1. SiO2(101) (α-cristobalite, 4.9 single silanols/nm²), band of the O-H stretch of weakly hydrogen-bonded OH bonded to Si (2 modes per cell) at the reacting site before the step O-HfCl3* + H2O2 → O-HfCl2(OOH)* + HCl (earlier: HfCl4 binds at O-H and loses Cl as HCl), computational cell 1.6 nm² in area: DFT-PBEsol (remark: such values missed their lab check in r2SCAN+rVV10) harmonic wavenumber (intensity-weighted mean) 3598 cm-1